Simulation summary

hybrid DFT (HSE06) gives an O vacancy defect (Vac_O) in rutile (titanium dioxide) (charge 0, spin 1, about C1 symmetry, nucleus: Ti with 6 O at 1.98 to 2.05 Å, 5.45 Å from the atom with the most spin) (remark: hardly checked against measurements for such a metal; much of the isotropic part may be the PAW potential's error; the orbital term is left out, and may be large) an A_iso(⁴⁷Ti) of 14.6 MHz.